Calculated properties

compound; space group; case; theory; computed minimum direct band gap [eV]; experiment
RuGa2; Fddd; at 1.5 GPa; DFT-HSE06; 1.532; -
monoclinic cobalt diarsenide; -; -1% uniaxial deformation along [010]; DFT-r2SCAN; 0.299; unstrained CoAs2 (P21/c): band gap 0.35 eV (thermal gap, approximate)
Ga3BN2P2; P-4m2; -; sX-LDA; 0.589; -
Sc2InGaN4; Cm; -; GW (G0W0@HSE06); 2.785; -
Pb2SnZnSe4; Pm; fixed Pb2SnZnS4 cell; HISS; 1.784; -
SrAg2SiS3Se; P1; -; r2SCAN+SOC; 1.411; -
InAlTe2; C2/m; -; DFT-PBEsol; 0.999; -
ZrTe2; P21/m; -; HSEsol; 0.782; -